{"compound": "MgZn5Te6", "space_group": "R3", "method": "SevenNet-0 (machine-learned potential)", "C44 [GPa]": 13.02}
{"compound": "AsAl2BN4", "space_group": "Pm", "method": "DFT (PBE)", "direction-averaged hole mass mh (harmonic mean) [m_e]": 1.303}
{"compound": "Mn2OsC2 (manganese osmium carbide)", "space_group": "P4/mbm", "method": "DFT (PBE)", "net magnetization [μ_B/atom]": 0.00}
{"compound": "Au-Al-Bi compound AuAl2Bi2", "space_group": "C2/c", "system": "+1% uniaxial deformation along [001]", "method": "DFT (PBEsol)", "longest Al–neighbour distance in the first coordination sphere [Å]": 2.602, "mean transverse normal strain [%]": -0.328}
{"compound": "Fe2Co4ZnSi (iron cobalt zinc silicide)", "space_group": "R-3m", "method": "PET-OMat-S (machine-learned potential)", "shear modulus (VRH average) [GPa]": 89.47, "polycrystalline Young's modulus (Hill) [GPa]": 234.0, "C11 [GPa]": 355.2, "C12 [GPa]": 142.3, "C13 [GPa]": 112.0, "C33 [GPa]": 383.3}
{"compound": "CuAg2BN2", "space_group": "I4/mmm", "method": "rSCAN", "remark": "doubtful: it includes the strain energy of another functional's geometry", "formation energy per atom [eV atom⁻¹]": 0.61}
{"compound": "3C-silicon carbide", "space_group": "F-43m", "system": "ε_biax = +2% in the (001) plane", "method": "MS2", "strain energy [meV/atom]": 10.92, "⟨σ∥⟩ (tension positive) [GPa]": 8.562}
{"compound": "ordered ZrSe1.5S1.5", "system": "two-dimensional crystal, in-plane εxx = εyy = -1%", "method": "DFT (PBE)", "calculated Eg^dir [eV]": 0.258}
{"compound": "ZrPdSi2", "space_group": "Pmc21", "method": "DFT (PBE)", "formation energy per atom [eV atom⁻¹]": -0.49}
{"compound": "chromium(III) oxychloride", "system": "two-dimensional crystal, in-plane εxx = εyy = +2.4%", "method": "r2SCAN meta-GGA", "electron affinity χ [eV]": 4.84}
{"compound": "Al3B4N6P", "space_group": "Imm2", "system": "+3% biaxial strain in the (100) plane", "method": "DFT (PBE)", "V/N [Å³/atom]": 9.0}
{"compound": "CuGaTi2S6", "space_group": "P4/mmm", "method": "MACE-MPA-0 (machine-learned potential)", "formation energy per atom [eV atom⁻¹]": -0.30}